Simulation summary

Calculations on electrons in ilmenite-type TlSbO3 [R-3] with HSE06 + spin-orbit coupling yield a thermoelectric power at 600 K and a carrier density of 1e+18 cm⁻³ of -699 μV K⁻¹, a thermoelectric power at 600 K and a carrier density of 1e+19 cm⁻³ of -501 μV K⁻¹, a thermoelectric power at 600 K and a carrier density of 1e+20 cm⁻³ of -304 μV K⁻¹ and a thermoelectric power at 600 K and a carrier density of 1e+21 cm⁻³ of -124 μV K⁻¹.
Calculations on BaRuIrGe2 [I-4m2] with r²SCAN yield a resistivity at 300 K with current parallel to a of 34 uOhm cm and a ρ (I ∥ c) at 300 K of 15 uOhm cm.
With r2SCAN and r2SCAN+rVV10, we obtain for Ca(AsF6)2 [#115] a refractive index for light polarized perpendicular to the c axis of 1.392 and a refractive index for polarisation parallel to the c-axis of 1.389.
Calculations on MgZn3S4 [#121] with r²SCAN yield a formation energy relative to the convex hull of 17 meV atom⁻¹, a cohesive energy (E_coh) of 3.38 eV/atom and a density of 3.56 g/cc.
Calculations on Sr2CoN2 [#139] (temperature: 300 K) with r²SCAN yield a lattice contribution to the thermal conductivity of 7.7 W/m·K, a κ_lat without phonon-isotope scattering of 7.8 W/m·K, a lattice thermal conductivity at a crystallite size of 100 nm of 5.6 W/m·K, a lattice contribution to the thermal diffusivity of 4.0 mm²/s, an isochoric volumetric heat capacity of 1.92 MJ/(m³ K) and a Cv-weighted anharmonic phonon linewidth as % of frequency of 1.8.
Calculations on Mg30NiFeO32 [#123] (temperature: 300 K) with r2SCAN+U yield a median mean free path (MFP) of heat-conducting phonons of 210 nm, a κ-weighted median phonon speed of 6.0 km s⁻¹ and a thermal-conductivity-weighted median phonon lifetime of 36 ps.
Calculations on holes in the valence band of WSb2O6 [#2] with HSE06 + spin-orbit coupling yield a max. power factor/τ (T = 300 K) of 11 ×10¹⁰ W/(m K² s), a max. power factor/τ (T = 600 K) of 23 ×10¹⁰ W/(m K² s) and a max. power factor/τ (T = 900 K) of 27 ×10¹⁰ W/(m K² s).
With r2SCAN + spin-orbit coupling, we obtain for holes in the valence band of Ag2Al2GeO6 [#12] a max. power factor/τ (T = 300 K) of 12 ×10¹⁰ W/(m K² s), a max. power factor/τ (T = 600 K) of 24 ×10¹⁰ W/(m K² s) and a max. power factor/τ (T = 900 K) of 34 ×10¹⁰ W/(m K² s).